* InAg12Au3 [P4/mmm, tetragonal], neutral In-on-Ag antisite (In_Ag) (site 4 of 5), 32-atom cell: BEEF-vdW mean density of states in a window of roughly ±0.4 eV centred on EF 0.272 states/eV per atom
* ZnPtBa [P63/mmc, hexagonal], (11-20) surface plane, 6.6 Å film: r2SCAN+SOC vacuum work function 2.9 eV
* Ru5Hf4Y [P4/mmm, tetragonal], (101) surface plane, 12.7 Å film: GGA-PBEsol vacuum work function 3.7 eV
* RbClF [I4/mmm]: HSE06 E_f -1.9 eV per atom
* Ag2Au6Mn [C2/m, monoclinic], (100) surface plane, 8.6 Å film: r²SCAN mean density of states in a window of roughly ±0.2 eV centred on EF 0.277 states/eV per atom, maximum atom-resolved spin moment 4.437 μB
* In2Pd, thin (111)-oriented layer, about 7 Å thick: rVV10 (remark: doubtful) mean density of states in a window of roughly ±0.2 eV centred on EF 0.560 states/eV per atom
* Ni3Sr2 [Immm, orthorhombic], (100) surface plane, 4.2 Å film: BLYP (remark: doubtful) vacuum work function 1.5 eV
* SrMn2F6 [P-31m], neutral Li interstitial, 27-atom cell: r²SCAN maximum host-atom displacement 0.211 angstrom